Simulation summary

| Crystal | Space group | Functional | Imaginary part of the interband dielectric function at 0.5 eV | Imaginary part of the interband dielectric function at 0.75 eV | Imaginary part of the interband dielectric function at 1 eV | Imaginary part of the interband dielectric function at 1.25 eV | Imaginary part of the interband dielectric function at 1.5 eV | Imaginary part of the interband dielectric function at 2 eV |
|---|---|---|---|---|---|---|---|---|
| orthorhombic TaNiP2 | Pnma, orthorhombic | r2SCAN meta-GGA | 47 | 40 | 35 | 32 | 27 | 18 |